DFT results

Compound  Symmetry  Method  Result
C14H12Cl2OS  P1  r2SCAN+rVV10  electron effective mass m$_{e}$* at 11° from c 12 mₑ; effective mass of electrons at an angle of 19° to the normal of the (100) plane 24 mₑ
monoclinic AcBrH$_{2}$O$_{2}$  P2$_{1}$/m  r2SCAN  mean Bader charge on actinium atoms 2.34 e; mean Bader charge on oxygen atoms -1.35 e; mean Bader charge on hydrogen atoms 0.57 e; mean Bader charge on bromine atoms -0.77 e